DFT results

Ga4Al3P4As3 in R3m was studied in hybrid DFT (HSE06), where its theoretical smallest direct gap equals 2.053 eV and its hole mass (harmonic mean over directions) equals 0.278 m_e.
Within DFT-PBEsol, Mg3CdO2S2 in C2 (lattice fixed to that of Mg3ZnO2S2) is found to have a lowest optical phonon at the zone centre (negative if imaginary) of 78.23 cm⁻¹, a mean electronic relative permittivity of 4.581 and a long-wavelength refractive index (mean over directions) of 2.140.
Within PET-OMAD-S (machine-learned potential), Cd3Hg3Se2Te4 in Cm is found to have a volume of 32.3 Å³/atom.
Within DFT-PBEsol, MgLu2Al7 in P-4m2 is found to have a bulk modulus of 72 GPa.
Within PET-OMat-S (machine-learned potential), Mn5Sn in Cmmm (on the lattice of Mn5Ge) (remark: without LO-TO splitting) is found to have a top optical phonon of 336 cm-1.
Na3AuO in Pm-3m was studied in WC, where its bulk modulus equals 43 GPa.
Within WC, Ta2WMoP4 in P-6m2 is found to have a density of states within about 0.2 eV of the Fermi level of 0.450 states/eV per atom.
Within DFT (r2SCAN), Y2Ru3Ni in R-3m is found to have a density of 8.791 g/cm³, a mean distance to the nearest neighbour of 2.761 Å, a lattice constant a of 5.212 Å, a lattice constant c of 13.00 Å and a mean distance from the Y site to its 16 nearest neighbours of 3.109 Å.
Sc5N4 in R-3m was studied in r2SCAN+D3(BJ)-ATM, where its density of states within about 0.2 eV of the Fermi level equals 0.324 states/eV per atom.
Sn5S2Se3 in R-3m (lattice fixed to that of Pb5S2Se3) was studied in PET-OMAD-S (machine-learned potential) (remark: without LO-TO splitting), where its top optical phonon equals 190 cm-1.
barium stannate in Cmmm (lattice fixed to that of BaTiO3) was studied in hybrid DFT (HSE06), where its theoretical band gap equals 3.64 eV. As measured, unstrained BaSnO3 (perovskite, Pm-3m) has a band gap of 3.1 eV.
GaAl2As3 in I-4m2 was studied in HSE12, where its theoretical band gap equals 2.29 eV.
Zr2TiAu in P4/mmm (+0.8% (100) biaxial strain) was studied in EAM (force field), where its volume equals 21.1 Å³/atom.
GaAlNP in Pmc21 was studied in PET-MAD-S 1.6 (machine-learned potential) (remark: without LO-TO splitting), where its top optical phonon equals 691 cm-1.
Ga4Sn in C2/m was studied in DFT (r2SCAN) (remark: without LO-TO splitting), where its top optical phonon equals 216 cm-1.
Within r2SCAN+rVV10, Ba2NiHg in R3m (lattice fixed to that of Ba2NiZn) is found to have a density of states within about 0.2 eV of the Fermi level of 0.869 states/eV per atom and a mean Fermi velocity of 2.877 10⁵ m/s.
K3ClBr2 in P-3m1 was studied in DFT-PBEsol, where its volume equals 33.6 Å³/atom.
calcium pyrovanadate in P-1 (+3% [010] uniaxial strain, lateral dimensions fixed) was studied in DFT (r2SCAN), where its static permittivity equals 14.8.
Within PET-MAD-S 1.6 (machine-learned potential), Sr2Ca2Bi2S in I4/mmm (-3% uniaxial strain along [001]) (remark: without LO-TO splitting) is found to have a top optical phonon of 373 cm-1.
Cu3Ga2 in C2/m was studied in DFT-PBEsol, where its phonon-limited resistivity at 300 K equals 5.6 μΩ cm.
Fr2Rb2Cu3AgTe4 in Cm was studied in DFT (r2SCAN), where its energy of formation equals -0.68 eV/atom.
Ga3Al2As4Sb in R3m was studied in DFT (r2SCAN), where its hole mass (harmonic mean over directions) equals 0.174 m_e.
TiRuAl in Cmcm was studied in DFT (r2SCAN), where its volume equals 15.2 Å³/atom.
ScGaF6 in R-3 was studied in DFT (r2SCAN), where its energy of formation equals -3.59 eV/atom.